Calculated properties

sphalerite ZnSe, copper-for-zinc substitution (Cu_Zn), most favourable atomic arrangement for each defect charge by r²SCAN (remark: not checked against measurements) → one third of the trace of the isotropic elastic dipole tensor, Tr(P)/3, in the -1 charge state with the Fermi energy at the valence-band edge (positive if the defect expands the lattice) -2.2 eV
zinc blende GaSb, manganese-for-gallium substitution (Mn_Ga), most favourable atomic arrangement for each defect charge by DD-r²SCAN (remark: not checked against measurements) → one third of the trace of the isotropic elastic dipole tensor, Tr(P)/3, in the -1 charge state with the Fermi energy at the valence-band edge (positive if the defect expands the lattice) 1.4 eV
cubic BAs (F-43m), Ni on B's site, in its lowest form at each charge by HSE (remark: not checked against measurements) → principal value of the isotropic elastic dipole tensor, P, for q = 0 (positive = expansive) 9.6 eV
zinc blende InP (F4̄3m, no. 216), cobalt-for-indium substitution (Co_In), most favourable atomic arrangement for each defect charge by r²SCAN → one third of the trace of the isotropic elastic dipole tensor, Tr(P)/3, in the -1 charge state with the Fermi energy at the valence-band edge (positive if the defect expands the lattice) -7.6 eV
MgO (Fm-3m), Rh on Mg's site, in its lowest form at each charge by r²SCAN (remark: the supercell may bias an open shell's anisotropy; not checked against measurements) → one third of the trace of the isotropic elastic dipole tensor, Tr(P)/3, in the -1 charge state with the Fermi energy at the valence-band edge (positive if the defect expands the lattice) 9.4 eV
zinc blende GaAs (F4̄3m, no. 216), mercury-for-gallium substitution (Hg_Ga), most favourable atomic arrangement for each defect charge by DD-r²SCAN → one third of the trace of the isotropic elastic dipole tensor, Tr(P)/3, in the -1 charge state with the Fermi energy at the valence-band edge (positive if the defect expands the lattice) 4.5 eV
Ta (Im-3m), Y on Ta's site by GGA-PBEsol (remark: this method missed its lab check) → principal value of the isotropic elastic dipole tensor, P (positive = expansive) 9.8 eV
cubic GaP, complex formed by a tellurium-for-phosphorus substitution and hydrogen in an interstitial position (Te_P–Hᵢ), most favourable atomic arrangement for each defect charge by DD-r²SCAN (remark: not checked against measurements) → principal value of the isotropic elastic dipole tensor, P, for q = 0 (positive = expansive) 10.2 eV